Computed values

compound & case & method & remark & result \\
\hline
wurtzite aluminium nitride & Y(Al)-H(i) complex, charge 0, spin 1/2, about Cs symmetry, nucleus: Al with 4 N at 1.85 to 1.93 Å and 1 H at 2.00 Å, 2.0 Å from the atom with the most spin, mean of 2 alike & HSE & this charge is never the stable one & ²⁷Al nuclear quadrupole coupling constant (NQCC) 4.32 MHz; asymmetry parameter of the electric-field-gradient (EFG) tensor 0.21; site spin magnetisation (Voronoi-cell integration) 0.003 electrons; s-orbital spin population in the atom's PAW sphere -0.001 electrons; N_p↑ − N_p↓ in the atom's PAW sphere -0.004 electrons; d-projected spin magnetization within the atom's PAW sphere 0.006 electrons \\
α-aluminium oxide & Hf(Al)-Y(Al) complex, charge 0, spin 1/2, about C3 symmetry, nucleus: Al with 6 O at 1.82 to 1.99 Å, 2.9 Å from the atom with the most spin, mean of 3 alike & DD-PBE0 on HSE06 geometries & - & ²⁷Al nuclear quadrupole coupling constant (NQCC) 3.85 MHz; site spin magnetisation (Voronoi-cell integration) 0.002 electrons \\